A surface Al atom (bonded to 6 Ru and 3 Al, and to S of the adsorbate; level with the adsorbate-free surface's top heavy atom) beside intact adsorbed COS on bare RuAl(110) (coverage 1.00 per nm²) was studied in r²SCAN+rVV10 (remark: at best metastable, as a reacted form is lower), where its minimum Al–Ru bond length equals 2.52 Å, its longest Al–Ru bond length equals 2.66 Å, its minimum bond distance r_min(Al–Al) equals 2.89 Å, its max. Al-Al bond distance equals 2.98 Å and its r(Al_surf–S_ads) equals 2.45 Å.